Calculated properties

compound  space group  method  volume [Å³ per atom]
AgI3  R-3m  PET-OMat-S (machine-learned potential)  40.8
Ta3Nb3In2  I4mm  r2SCAN+SOC  18.8